formula  symmetry  functional  volume [Å³/atom]
orthorhombic CaFe2Si2  Fmmm, #69  PBEsol  14.8